Simulation summary

CsNaY2Se4 in P-6m2, #187 was studied in HSE06, where its ΔH_f equals -1.9 eV atom⁻¹.
Within r²SCAN, Ta4N3 in I4/mmm, #139 is found to have a ΔH_f of -1.1 eV atom⁻¹.